optB88-vdW run on ordered Sn0.25Si0.25Ge0.5 (Pmc21) finished: theoretical gap between filled and empty levels = 0.094 eV